Computed values

- amorphous-phase InGaZnO4, O atom (bonded to 2 In, 1 Ga and 1 Zn at 1.84 to 2.41 Å), quenched, defect-free, sample ID 3: r²SCAN with semicore states (remark: such values missed their lab check; a learned potential made the glass) NQCC C_Q for ¹⁷O -3.39 MHz